Within DFT-HSE06, a vacancy of N in free-standing monolayer h-BN is found to have an equilibrium charge state at midgap of 0.00 e, a highest stable charge state of 1 e and a stable charge state, min. of -1 e.
Within PBEsol on HSE06 geometries, interstitial H (charge +1; 4.5 Å into the 4H-SiC from the interface at the Si face (0001) of 4H-SiC; nearest its centre are H at 0.0 Å, C at 1.1 Å and Si at 1.7 Å) in a stack of 4H-SiC/SiO2 heterostructure formed on the polar faces (remark: atoms' shifts narrowly missed their lab check; one small model of the interface) is found to have a defect-induced initial-state Si 2p core-level shift for one atom 3.3 Å from the defect center of 0.33 eV and a defect-induced initial-state C 1s core-level shift for one atom 3.4 Å from the defect center of 0.40 eV.
a Se vacancy with added H near the interface of amorphous HfO2 on monolayer WSe2 (1.6 Å into the monolayer WSe2 from interface 1) was studied in r²SCAN+rVV10 (remark: one site in one model; not checked against measurements), where its binding energy (positive if bound) relative to interstitial H 0.3 Å into the monolayer WSe2 (Fermi level at mid-gap of monolayer WSe2) equals -0.08 eV and its binding energy (positive if bound) relative to interstitial H 0.3 Å into the monolayer WSe2 (Fermi level at the CBM of monolayer WSe2) equals 0.54 eV.
the reaction SiH* → H* + Si* on Si-terminated C49-TiSi2(021) (axes a < c < b) was studied in harmonic transition-state theory on rev-vdW-DF2 (remark: this method missed its lab check on barriers), where its 200 °C forward rate constant, log10(k/s⁻¹) equals 8.8, its 300 °C forward rate constant, log10(k/s⁻¹) equals 9.5, its 400 °C forward rate constant, log10(k/s⁻¹) equals 10.0 and its common logarithm of the rate constant of the back reaction in s⁻¹ per site, at 300 °C and unit coverages equals 9.2.
the gas-phase reaction Ag(hfac)(OH2) → Ag(hfac) + H2O (hfac: hexafluoroacetylacetonato) was studied in a collision-limit estimate on CCSD(T)//PBE0-D3(BJ) (remark: not checked against measurements), where its upper bound on log10(k∞/s⁻¹) at 200 °C equals 10.1, its upper bound on log10(k∞/s⁻¹) at 300 °C equals 11.2 and its upper bound on log10(k∞/s⁻¹) at 400 °C equals 12.0.
Within transition-state theory on optB88-vdW//r²SCAN+rVV10, RuO4 adsorbed on a full inhibitor layer of benzaldehyde (bound by benzaldehyde → C7H5O* + ½ H2; 2.5 per nm²), less one molecule per cell, on clean Ru(0001) surface (1.57 nm² cell) (remark: not checked against measurements; the adsorbed precursor has a lower state, perhaps behind a barrier; with estimated vibrations) is found to have an Arrhenius activation energy of molecular desorption at 250 °C of 3.91 eV, a log10 of the rate constant for non-dissociative desorption in s⁻¹ at 150 °C of -28.9, a log10 of the rate constant for non-dissociative desorption in s⁻¹ at 250 °C of -20.0 and a log10 of the rate constant for non-dissociative desorption in s⁻¹ at 350 °C of -13.9.
Within HSE06 on r²SCAN geometries, ZnO (P63mc) at a doping level of 1.2×10²¹ cm⁻³ (2.78% substitution of Zn by Cd) (periodic array of neutral dopants, at the undoped r2SCAN lattice, no spin-orbit coupling) (remark: not checked against measurements) is found to have a ΔE_V on doping (host-core aligned) of 0.022 eV, a remaining spectral weight at the top of the valence band of 97 %, a cadmium character of the valence band edge of 1.0 %, a doping-induced conduction band edge shift (aligned at the host cores) of -0.036 eV, a fraction of spectral weight preserved at the conduction band edge of 100 % and a proportion of the CBM wavefunction residing on Cd of 3.3 %.
the oxidative addition reaction Mo(CO)5 + H2O → MoH(OH)(CO)5 in the gas phase was studied in PBE0-D3(BJ)//ωB97X-D3(BJ) (remark: the same calculation in ωB97M-V missed its lab check on activation energies), where its activation enthalpy ΔH‡ at 298 K for the singlet pathway from isolated reactants equals 110.8 kJ mol⁻¹.
Within HSE06 ΔSCF on r²SCAN geometries, an In atom (neighbours O at 2.05, 2.13, 2.19 and 2.20 Å; H at 1.88 Å; nearest metal In at 3.32 Å; 1.88 Å from the defect) at an O vacancy holding one H (charge +1; as H on metal; the missing O was bonded to 3 In; nearest metals In at 2.2 Å, In at 2.2 Å, In at 2.3 Å, In at 3.8 Å and In at 3.8 Å) in amorphous In2O3 (remark: not checked against measurements; a learned potential made the glass; without the cell's charged background, about 0.2 eV higher per unit of positive charge) is found to have an In 3d binding energy relative to the average for indium in the defect-free film of 0.33 eV.
Within DFT-r2SCAN, a free-standing 0.43 nm diameter [2-1-10] nanowire of WC (P-6m2) (4 atoms per repeat, as W2C2, in a competing spin state with moments of up to 0.12 μB that sum to 0.22 μB) (remark: partly reconstructed from the ideal cut) is found to have a ΔE per 4-atom cell with respect to the non-spin-polarized state of 0.011 eV.
SiH2Cl2 adsorbed on H-terminated Ge(100)-(2×1) with one H per dimer atom (coverage 0.78 per nm², intact) was studied in r²SCAN+rVV10, where its shortest nonbonded distance from Si of the adsorbed species to H of the substrate surface equals 2.97 angstrom, its largest change in Si-Cl bond length on adsorption equals 0.006 angstrom and its largest change in Si-H bond length on adsorption equals 0.000 angstrom.
H interstitial in amorphous Ga-Zn-O (Ga:Zn = 1:2) (156-atom sample no. 2, Fermi level at the conduction band minimum, against ½H2) was studied in DFT-HSE06 (remark: a learned potential made the glass; the activation energy is too high, to judge by measurements), where its combined formation (lowest) and long-range migration energy, E_f + E_b, in the +1 charge state equals 0.54 eV.
S_Sc at the Al3Sc(111)//Ru(0001) CSL interface (one solute atom per 0.87 nm², matched at 3:13 surface cells, rotated by 16.1°, Ru strained by 2.7% and 2.7%) was studied in DFT-r2SCAN (remark: this method missed its lab check; an idealized interface, with no sites tried inside the Ru; the conductor would break within itself first), where its free-surface minus interface segregation energy per solute atom (Rice-Wang, negative = embrittling), with the solute on the Al3Sc fracture surface equals -0.81 eV and its segregation-induced change in W_sep per unit area (solute staying on the Al3Sc fracture surface) equals -0.15 J/m².
An H atom (of a hydroxyl; nearest O at 0.983 and 1.98 Å; its O has In at 2.19 Å (which has 6 O), In at 2.19 Å (6 O), In at 2.42 Å (3 O)) at interstitial H (charge -1; as a hydroxyl; nearest metals In at 2.6 Å, In at 2.7 Å, Ga at 2.8 Å, In at 2.8 Å and In at 3.0 Å) in amorphous InGaZnO4 generated with a cooling rate of 270 K/ps was studied in DFT-r2SCAN (remark: such values missed their lab check, which had only other elements; a learned potential made the glass; metals trap two of the electrons, and in HSE06 such forms are almost never as stable as charge +1; includes a lasting rearrangement of the glass), where its C_Q(²H) equals 0.244 MHz and its quadrupolar asymmetry parameter η_Q equals 0.04.
Within HSE06-D3(BJ)//r²SCAN+rVV10 with a ωB97M-V cluster correction, the etch step (*O)3SiF + FNO(g) → (*O)2SiF2 + *ONO (FNO breaking the Si-O back bond) on amorphous SiO2 surface bearing 4.1 OH per square nanometer (at the Si that starts bonded to F at 1.58, O at 1.60, O at 1.61 and O at 1.63 Å, whose 1.60 Å bond breaks, 1.45 nm² cell) (remark: r2SCAN+rVV10 missed its lab check on barriers; a lower path may exist; one patch of a glass that a learned potential made; one site of one small amorphous model; the reference surface relaxed to a lower form; the surface is metastable, as it has a lower form) is found to have an activation energy from the adsorbed state of 0.49 eV, a transition state energy E_TS referenced to the free reactants of 0.12 eV, a ΔE‡_rev of 0.01 eV and an overall reaction barrier, taken as the greatest climb from any state to one after it of 0.50 eV.
Within DFT-HSE06, a H_i-H_i pair in monoclinic hafnium(IV) oxide (net spin 1 μB at charge -1 and 0 μB at charge -2, in a metastable form at charge -2) (remark: one charge is never the lowest (negative U); the pair isn't bound at some charges; one vibration describes it poorly; the host also self-traps holes; such barriers missed their lab check, and real ones can be far lower) is found to have a hole capture barrier E_b (classical, CCD, initial charge state q = -2) of 0.81 eV and a Marcus barrier for hole capture in charge state -2 of 0.22 eV.
Intact adsorbed EtOH on amorphous Al2O3 bearing 7.2 OH groups per square nanometer (coverage 0.90 per nm²) was studied in r²SCAN on r²SCAN+rVV10 geometries (remark: one small patch, and a learned potential made the glass; the surface is metastable, as it has a lower form), where its vacuum-level shift upon adsorption (vs. the adsorbate-free surface) equals -0.73 eV.
the reaction between neutral C2H8N2 and the [Ag(H2O)4]⁺ cation in water that yields [Ag(C2H8N2)(H2O)2]⁺ and releases 2 H2O (ligand, in any protonation state: ethylenediamine) was studied in ωB97M-V/SMD//B3LYP-D4 with 12 explicit outer waters (remark: this method missed its lab check; the method's mean absolute error on like measurements is 1.8 log units; a structure keeps a stray imaginary mode), where its decadic logarithm of the complexation constant at 25 °C equals 4.8 and its standard molar Gibbs energy of reaction at 25 °C equals -27.5 kJ mol⁻¹.
Within LC-ωPBE-D3(BJ)/SMD//B3LYP-D4, the solution-phase reaction H2O2 + SiH(SiH3)3 → Si(OOH)(SiH3)3 + H2 (solvent: water) (undissociated molecules at 1 mol/L in pure water, no explicit solvent) (remark: checked against only a few measurements) is found to have a Gibbs free energy of reaction at 25 °C of -13.4 kJ mol⁻¹.
An O atom (bonded to 2 Si at 1.64 Å with an angle of 144°; 4.1 Å from the defect's centre; 0.1 Å into the Si from the interface) at a Si dangling bond (backed by three Si) (charge 0; spin moment 1 μB; 0.6 Å into the Si from the interface) in a stack of HfSiO4 on Si(001) was studied in PBEsol ΔSCF on HSE06 geometries (remark: atoms' shifts narrowly missed their lab check; one small model of the interface; the mean of any spin-split line; includes this model's interface dipole), where its O 1s binding energy shift relative to the average inside the defect-free amorphous HfSiO4 equals -0.35 eV.
Within ωB97M-V//ωB97X-D3(BJ), the gas-phase dissociative ionization e⁻ + CoCp(CO)(PH3) → CoCp(PH3) + CO⁺ + 2 e⁻ (remark: not checked against measurements; the double hybrid and the other functionals disagree) is found to have a 0 K thermochemical limit for the reaction of 15.25 eV.
Within rev-vdW-DF2//r²SCAN+rVV10, the etch step (*Si)GeCl3 + Cl(g) → *Si• + GeCl4(g) (Cl• breaking the last Ge-Si back bond, from the Ge side) on Si(111), with one H on each top Si atom (1.15 nm² cell) (remark: not checked against measurements; its electronic state is in doubt; without the halogen atom's spin-orbit coupling) is found to have a final-state energy before desorption, relative to the separated reactants of -1.19 eV.
C2H4 adsorbed on Si-terminated t-MoSi2(112) was studied in optB88-vdW//rev-vdW-DF2 (remark: the same calculation in rev-vdW-DF2 missed its lab check), where its adsorption energy (negative values indicate binding) equals -1.29 eV and its ΔE_form (ref. CH4(g) and H2(g)) equals 1.02 eV.
wurtzite AlN with Ga on 8.33% of the cation sites (stress-free, one quasi-random Al44Ga4N48 cell, uniform polarization reversal through the layered hexagonal structure) was studied in DFT-r2SCAN (remark: the same calculation in r2SCAN+rVV10 missed its lab check; real films switch at far lower fields), where its ideal coercive field from the steepest point of the switching energy profile, forward equals 35.0 MV/cm and its intrinsic coercive field from max. dE/dP along the path, backward switching equals 34.8 MV/cm.
Within r²SCAN on r²SCAN+rVV10 geometries, a surface Mo atom (bonded to 10 Mo, and to C of the adsorbate; level with the adsorbate-free surface's top heavy atom) beside the adsorbed product of the step C5H5* → C5H4* + H* (earlier: Cp is adsorbed alone) on clean Mo(110) surface (coverage 0.89 per nm²) (remark: the product may have lower forms) is found to have an initial-state Bader charge of Mo (no core hole) of 0.10 e and a final-state partial charge on Mo from Bader analysis, including the charge of the core hole of -0.33 e.
Within one-shot HSE06 on r²SCAN+rVV10 orbitals and geometries, a freestanding rutile-type TiO2 (P42/mnm) nanosheet with (110) faces and a thickness of 8 cation layers (bare) (remark: not checked against measurements; one-shot gaps come out too wide in this compound; the k-mesh can miss a band edge) is found to have an electron affinity measured from the bulk E_C to the mean of the two surface vacuum levels of 4.35 eV.
Within r²SCAN+rVV10, one Li atom on free-standing monolayer 1H-WS2 with one S vacancy in the upper face (remark: this method missed its lab check) is found to have a binding strength at the deepest site, measured from the isolated atom (positive if bound) of 2.44 eV, an energy change on moving one Li atom from the bulk to its most stable site of -0.82 eV and an energy at the global minimum site vs. adatom on the pristine sheet of -0.99 eV.
CHCHCHCCH(a) → CHCHCH(a) + CHC(a) at the Si-terminated NiSi2(111) surface was studied in rev-vdW-DF2, where its C···C distance in the TS, breaking bond equals 2.31 angstrom, its magnitude of the imaginary frequency at the transition state in the rigid-slab approximation equals 310 cm^-1, its net charge on the adsorbate at the saddle point (Bader partitioning) equals -2.87 e and its ZPE correction to E_a,fwd equals -0.11 eV.
a free pair of neutral arsenic and hafnium atoms (lowest electronic state found, head-on collision, by centre-of-mass energy) was studied in scalar-relativistic ωB97M-V (remark: not checked against measurements), where its distance of closest approach r_0 at E = 300 eV equals 0.895 angstrom, its distance of closest approach r_0 at E = 1000 eV equals 0.666 angstrom and its distance of closest approach r_0 at E = 3000 eV equals 0.490 angstrom.
antipolar orthorhombic (Pbca) ZrO2 with Si on 6.25% of the cation sites (clamped to the polar phase's (001) plane at 0% biaxial strain, in its own lowest orientation, one quasi-random Zr30Si2O64 cell) was studied in HSE06 on r²SCAN+rVV10 geometries (remark: not checked against measurements), where its calculated band gap E_g (counting any defect levels) equals 5.19 eV.
Within optB88-vdW//r²SCAN+rVV10, the reaction 2 SiC4H11O3* → SiC4H10O3* + C4H10 + SiH2O3* at a full inhibitor layer of butyltrihydroxysilane (bound by Si(nBu)(OH)3 → SiC4H11O3* + ½ H2; 5.4 per nm²) on clean W(110) surface (1.48 nm² cell) (remark: r2SCAN+rVV10 missed its lab check on layers' densities and losses; other bonds change too) is found to have an E_a of 2.38 eV.
Within r²SCAN+rVV10 with HSE06 band edges, Cl_i in wurtzite cadmium(II) selenide (P6_3mc) (remark: a lower state may be missing; spin-orbit coupling matters here, and is left out; the guest may have taken a host atom's site) is found to have a (+1/-1) CTL above the VBM of 0.79 eV and a (+1/-1) CTL below the CBM of 0.79 eV.